DFT results

crystal & symmetry & case & theory & remark & result \\
\hline
GeSnSi$_{2}$O$_{8}$ & P2/m, monoclinic & - & DFT-PBEsol & - & volumetric mass density 5.613 g/cm^3; mean nearest-neighbor separation 1.823 angstrom; lattice parameter a 4.388 angstrom; cell parameter along the b axis 2.866 angstrom; length of lattice vector c 8.833 angstrom; ∠(a, c) of the conventional cell 90.86 deg \\
Ru5Rh & C2/m & - & PET-OMat-S (machine-learned potential) & - & formation energy from the elements 0.09 eV/atom \\
Sn$_{2}$GeSi & R3m, rhombohedral & - & PET-OMat-S+D3(BJ) (machine-learned potential) & without LO-TO splitting & highest Γ-point phonon frequency 332 cm⁻¹ \\
InSbTe$_{3}$ & - & neutral tellurium vacancy defect (next to 2 In and 1 Sb) in a sheet, 20-atom cell, from the pure elements & PET-MAD-S 1.6 (machine-learned potential) & - & E$_{f}$ 1.19 eV \\
Al$_{3}$SbP$_{2}$ & Cc, monoclinic & - & DFT-PBEsol & doubtful: it includes the strain energy of another functional's geometry & formation energy from the elements -0.39 eV/atom \\
SrPbCl4 & R-3m & (11-20) surface, 7.5 Å film & DFT-PBE & - & IP 6.27 eV \\
C40 niobium disilicide & - & - & DFT-PBE & - & density of states within about 0.2 eV of the Fermi energy 0.389 states/eV per atom \\
In$_{2}$NP & R3m, rhombohedral & neutral phosphorus vacancy defect (site 2 of 2), 32-atom cell & DFT (LDA) & doubtful & cell spin magnetic moment 0.000 Bohr magnetons; maximum spin magnetic moment on a single atom 0.000 Bohr magnetons \\